Simulation summary

- Ag8Al3 (space group C2/m): HSE06 (remark: doubtful: it includes the strain energy of another functional's geometry) E_form -0.1 eV atom⁻¹
- hafnium tantalum nitride (Hf₄TaN₄) (space group #87), (001) facet, 9.1 Å slab: r2SCAN surface formation energy 1.8 J/m^2
- Sr-Zn-In-Al compound Sr₂Zn₃InAl₄ (space group #115), neutral point defect Sr_Al (site 1 of 3), 30-atom host supercell, chemical potentials taken from the elemental phases: WC (remark: doubtful: it includes the strain energy of another functional's geometry) ΔEf 1.6 eV
- thallium copper hafnium sulfide (Tl₂Cu₂HfS₄) (space group #12), (010) facet, 3.7 Å slab: LDA electron affinity (EA) 4.5 eV
- AlGa₃S₄I₄ (space group #8): HSE06+D3(BJ) calculated energy band gap 2.1 eV
- Cd₃ZnS₂Te₂ (space group #6), neutral point defect Vac_Cd (site 1 of 3), supercell of 32 atoms: r2SCAN mean radial displacement of the defect's first coordination shell (positive outward) -0.098 Å, largest host-atom relaxation distance 0.222 Å
- Cr₂Se₂ClI (space group #25), sheet, layer count 1: r²SCAN+rVV10 E_form -1.0 eV atom⁻¹
- palladium aluminum antimonide (Pd₈Al₂Sb) (space group #12): r2SCAN E_form -0.6 eV atom⁻¹
- titanium aluminum carbide (Ti₂AlC) (space group #166), neutral point defect Vac_C, 28-atom host supercell, chemical potentials taken from the elemental phases: r²SCAN+rVV10 ΔEf 3.4 eV
- potassium nickel oxide (K₂NiO₂), (110) film, thickness: approx. 11 Å: PBEsol net spin moment 0.4 Bohr magnetons per atom
- BaRh2F12 (space group P-1), neutral F vacancy (site 5 of 6), 30-atom cell: r²SCAN+rVV10 M_tot per cell 7 Bohr magnetons, maximum spin magnetic moment on a single atom 1.030 Bohr magnetons
- Ba3Mg2Al7 (space group C2/m): r2SCAN DOS near EF (about ±0.4 eV) 0.415 states/eV per atom
- CoCr2Se4 (space group C2/m), (001) surface, 16.3 Å film: r2SCAN net spin moment 1.0 Bohr magnetons per atom
- magnesium lanthanum nickel arsenide (MgLaNi₂As₂) (space group #164), (112̄0) facet, 8.2 Å slab: WC (remark: doubtful: it includes the strain energy of another functional's geometry) surface formation energy 1.1 J/m^2
- hafnium iron germanide (HfFe₂Ge) (space group #225), (110) facet, 12.5 Å slab: PBEsol mean nearest-neighbour distance 2.512 Å, film thickness t from the outermost nuclear positions 10.70 Å, minimum distance between any two atoms 2.443 Å
- Hf-Zr-Co compound Hf₅ZrCo₂ (space group #8): r2SCAN atomic volume 19 Å³ per atom
- Mg-Zn-Sc compound Mg₁₀Zn₂Sc (space group #1), pair in the close arrangement: PET-OMAD-S (machine-learned potential) defect–defect interaction energy (negative if attractive) 0.137 eV
- Ag₂ZnGeSe₄ (space group #82), point defect As_Se, substitution level 1/16: r²SCAN+rVV10 calculated gap between the highest occupied and lowest unoccupied levels 0.231 eV
- calcium lanthanum cobalt phosphide (CaLaCo₄P₄) (space group #123), (101) facet, 7.1 Å slab: vdW-DF-C09 (remark: doubtful: it includes the strain energy of another functional's geometry) surface formation energy 1.6 J/m^2
- Cu₂HgSnSe₃S (space group #8): PBEsol enthalpy of mixing ΔH_mix from the I4̄2m end members Cu₂HgSnSe₄ and Cu₂HgSnS₄ 1.517 meV atom⁻¹
- indium gold antimonide (InAuSb₂) (space group #156), (112̄0) facet, 6.4 Å slab: PBEsol+D3(BJ) IP 4.5 eV
- Cs₅H₄Br (space group #12), neutral point defect Vac_Cs (next to 6 H), supercell of 30 atoms: r2SCAN M_tot per cell 1 Bohr magnetons, maximum spin magnetic moment on a single atom 0.127 Bohr magnetons
- calcium manganese ruthenium silicide (CaMnRuSi₂) (space group #119), (100) facet, 7.9 Å slab: HSE06 (remark: doubtful: it includes the strain energy of another functional's geometry) surface formation energy 1.6 J/m^2
- Ca2AlGa7 (space group C222): HSE06 (remark: doubtful: it includes the strain energy of another functional's geometry) E_form -0.4 eV atom⁻¹